2,2,6,6-tetramethyl-3,5-heptanedione (enol) adsorbed on bare Cu2O(111), coverage 0.81 per nm², reacted: split into C11H19O2 (on Cu) and H (on O), 1 O-H bond opened | HSE06-D3//r2SCAN+rVV10 (remark: other products may be lower) | energy change on reactive adsorption of the gas-phase molecule (negative if exothermic): -2.15 eV
fluorinated β-Ga2O3(010), with 11.6 F per nm², reaction Ga* + F* + CH3SH(g) → Ga(SCH3)* + HF(g) at a top Ga atom (originally bonded to 3 F and 2 O), 1.37 nm² cell | ωB97M-V//r2SCAN+rVV10 (remark: not checked against measurements; the surface is metastable, as it has a lower form) | reaction energy ΔE for taking up the ligand: -0.86 eV
dissociation of adsorbed CHNH<sub>2</sub> into adsorbed CNH<sub>2</sub> and H on Ni(111) | rev-vdW-DF2 | C-H bond length in the transition state (breaking bond): 1.54 Å | imaginary frequency of the transition state (magnitude, rigid slab): 681 cm⁻¹ | q<sub>Bader</sub>(ads) at the TS: -0.19 e | E<sub>ZPE</sub>(TS) − E<sub>ZPE</sub>(IS): -0.16 eV
otherwise clean GaAs(001)-c(4×4)α, reaction H2(g) + CH3* → H* + CH4(g) (exchange with a surface group; the molecule's H atom bonds to the surface group's C atom, and the rest of the molecule stays on the surface) at a surface Ga atom, a neighbouring As bears H, the dimer is the middle one of its block, 1.28 nm² cell | rev-vdW-DF2//r2SCAN+rVV10 (remark: not checked against measurements) | activation barrier relative to the adsorbed state: 1.87 eV | E<sub>TS</sub> relative to separated reactants: 1.82 eV | reverse activation barrier measured from the adsorbed final state: 2.22 eV